CsScVI6 (space group P312); r²SCAN+U+rVV10; nearest neighbours (V–I) 2.86 Å; nearest neighbours (Sc–I) 2.88 Å; nearest neighbours (Cs–I) 3.78 Å
MgTl4Br6 (space group P4/mnc, tetragonal); r²SCAN+rVV10; nearest neighbours (Mg–Br) 2.62 Å; nearest neighbours (Tl–Br) 3.23 Å
CaAg2CuF6 (space group P21/c); r²SCAN+U; nearest neighbours (Cu–F) 1.93 Å; nearest neighbours (Ca–F) 2.22 Å; nearest neighbours (Ag–F) 2.36 Å
BiCaO3 (space group R-3, rhombohedral); r2SCAN; nearest neighbours (Bi–O) 2.24 Å; nearest neighbours (Ca–O) 2.34 Å
Rb2HPO3 (space group Pnma, orthorhombic); r2SCAN; nearest neighbours (H–P) 1.44 Å; nearest neighbours (P–O) 1.52 Å; nearest neighbours (Rb–O) 2.82 Å; nearest neighbours (Rb–H) 2.97 Å
InCeSiS4 (space group P-1, triclinic); r²SCAN+rVV10; nearest neighbours (Si–S) 2.10 Å; nearest neighbours (Ce–S) 2.85 Å; nearest neighbours (In–S) 3.15 Å
IrNiTa (space group P63/mmc, hexagonal); r2SCAN; nearest neighbours (Ta–Ni) 2.45 Å; nearest neighbours (Ir–Ir) 2.68 Å
RbTl2In3Cl6 (space group C2/m); r²SCAN+rVV10; nearest neighbours (In–Cl) 3.14 Å; nearest neighbours (Tl–Cl) 3.16 Å; nearest neighbours (Rb–Cl) 3.21 Å
Y5PtSe4 (space group I4/mmm); r2SCAN; nearest neighbours (Y–Pt) 2.81 Å; nearest neighbours (Y–Se) 2.88 Å
ZnCdNaF6 (space group P42nm, tetragonal); r2SCAN; nearest neighbours (Zn–F) 1.94 Å; nearest neighbours (Cd–F) 2.15 Å; nearest neighbours (Na–F) 2.20 Å
Sn5Ba2Ge (space group I4mm, tetragonal); r2SCAN; nearest neighbours (Sn–Ge) 2.96 Å; nearest neighbours (Ba–Sn) 3.62 Å
KRuCl4 (space group P-1); r²SCAN+rVV10; nearest neighbours (Ru–Cl) 2.34 Å; nearest neighbours (K–Cl) 3.10 Å